Simulation summary

DFT (PBEsol) predicts that the (001) facet of FeB-type TiSi (5.0 Å slab) has a surface formation energy of 2.64 J m-2.